Calculated properties

## V(HF2)F2 (space group C2/m)
DFT (r2SCAN) results
enthalpy of formation: -2.70 eV per atom

## Th2Re3Mn (space group P6_3/mmc)
DFT (r2SCAN) results
enthalpy of formation: -0.12 eV per atom